DFT results

compound & symmetry & system & functional & remark & result \\
\hline
tetragonal TiTa$_{2}$Mo$_{5}$ & I4/mmm & $\mathrm{V_{Ta}}^{0}$ center, cell size N$_{atoms}$ = 32 & HSE03 & - & N(E) within ~0.4 eV of E$_{F}$ 0.720 states/eV per atom \\
SnSO & P213 & - & DFT-PBEsol & doubtful & optical constant k at λ = 589 nm 0.672 \\
rhombohedral Ag$_{3}$NO$_{3}$Se & R3c & $\mathrm{Sb_{Se}}$ center, on 1 of 4 sublattice sites & MACE-MPA-0 (machine-learned potential) & - & substitution energy -1.2 eV \\
monoclinic Pd$_{8}$AgZn$_{2}$ & C2/m & - & PET-OMAD-S (machine-learned potential) & - & cell volume per atom 14 Å³ per atom \\
rhombohedral RbCrSe$_{2}$ (11-20) surface & R-3m & 3.8 Å slab & DFT-PBEsol & - & computed band gap E$_{g}$ 0.0 eV \\
tetragonal Sr$_{2}$Pt$_{3}$InGe$_{4}$ & P-4m2 & $\mathrm{V_{Pt}}^{0}$ center (5-fold site), pure-element reservoirs, 30-atom supercell & DFT-HSE06 & doubtful: it includes the strain energy of another functional's geometry & energy of formation 2.7 eV \\
HfTeSe4 & C2/m & sheet, 3 layers & DFT (LDA) & - & harmonic average of the effective mass of holes over crystal directions 0.175 m₀ \\
Sc$_{2}$CF$_{2}$ & - & $\mathrm{V_{C}}^{0}$ center in a sheet, pure-element reservoirs, 35-atom supercell & SevenNet-l3i5 (machine-learned potential) & - & energy of formation 2.4 eV \\
hexagonal PtAu$_{3}$ (11-20) surface & P-6m2 & 8.4 Å slab & DFT-PBEsol & - & WF 5.1 eV \\
Mn5NiS8 & I-4m2 & Ti substituting for Mn (6-fold site), 1 in 10 & HSE12s & - & net magnetic moment of the simulation cell (spin only) 15 μB; largest local magnetic moment (spin contribution) 4.174 μB \\
TaNb2MoCo8 & P3m1 & - & DFT-r2SCAN & - & N(E) within ~0.4 eV of E$_{F}$ 1.212 states/eV per atom; degree of spin polarisation around E$_{F}$ -20.97 %; largest local magnetic moment (spin contribution) 1.626 μB \\
orthorhombic Pd$_{6}$CuZn$_{2}$ (1 0 0) surface & Fmmm & 8.0 Å slab & DFT-r2SCAN & - & WF 4.9 eV \\
monoclinic Ag$_{5}$Al$_{7}$ & Pm & $\mathrm{Cd_{Ag}}$ center (site 1 of 4), on 1 of 10 sublattice sites & r2SCAN+rVV10+SOC & - & N(E) within ~0.4 eV of E$_{F}$ 0.294 states/eV per atom \\
tetragonal BaAl$_{2}$Sn$_{2}$ (1 0 0) surface & I4/mmm & 4.7 Å slab & DFT-r2SCAN & doubtful & N(E) within ~0.2 eV of E$_{F}$ 0.355 states/eV per atom \\
rhombohedral Mg$_{2}$Cd$_{3}$SeTe$_{4}$ (11-20) surface & R3m & 6.8 Å slab & DFT-HSE06 & - & surface energy γ 0.3 J/m2 \\
orthorhombic Ti$_{2}$MoGe$_{6}$ & C222 & $\mathrm{Nb_{Ti}}$ center, on 1 of 8 sublattice sites & DFT-HSE06 & - & N(E) within ~0.4 eV of E$_{F}$ 0.276 states/eV per atom \\